Calculated properties

Crystal  Symmetry  System  Method  Bulk modulus [GPa]  expt.
Sc3GaN4  P4/mmm  -  SevenNet-0 (machine-learned potential)  226  -
RhCo4  R-3m  -  PET-OMat-S (machine-learned potential)  176  -
ZnSe  P63mc  on the lattice of ZnS  PBEsol  123  unstrained ZnSe (F-43m): bulk modulus = 64.57 GPa
SeSnO4  Cmmm  -  PET-OMAD-S (machine-learned potential)  173  -
GaP  R-3m  -  PET-MAD-S 1.6 (machine-learned potential)  77  GaP (zincblende, F-43m): bulk modulus = 88.7 GPa
wurtzite MgTe  -  -  PBE  37  -
ordered In0.2Ga0.8As  R3m  -  PET-OMat-S (machine-learned potential)  56  -
ThCr2Si2-type BaCu2S2  -  -  r2SCAN  72  -